Simulation summary

crystal; space group; functional; average distance from the O site to its 4 nearest neighbors [angstrom]
monoclinic CdHg2In3Sb3O3; Cm, no. 8; r²SCAN; 2.596